DFT results

ordered MoS1.5Se0.5 [P-3m1, No. 164], substitutional Te impurity at the Se site, 1 in 6 by r2SCAN+D3(BJ) → a-axis length 3.209 angstrom, unit cell dimension c 25.14 angstrom, average distance from the impurity site to the 3 nearest atoms 2.688 angstrom, change in cell volume per atom 1.066 %